Calculated properties

With PET-OMat-S (machine-learned potential), we obtain for CaIn2SnO6 (space group R3) (at 3 GPa) (remark: without LO-TO splitting) a highest phonon wavenumber at q = 0 (without LO–TO splitting) of 589 1/cm.